First-principles data

Neutral Cr_Au (site 2 of 3) in CrAu₃ (I4/mmm) (32-site supercell) was studied in r²SCAN, where its mean outward shift of the defect site's first shell of neighbours equals -0.009 Å and its largest shift of a host atom equals 0.102 Å.